Computed values

Formula, Case, Theory, Remark, Shortest distance from the molecule's H to the surface's Ni [Å], Elongation of the molecule's most stretched H-H bond on adsorption [%], Net Bader charge of the adsorbed molecule [e]
"pristine NiSi(010) in the Pnma setting, where b is the smallest lattice parameter", "H2 adsorbed, lateral cell area: 1.13 nm²", r²SCAN+rVV10, the slab has a lower form, 1.68, 10, -0.03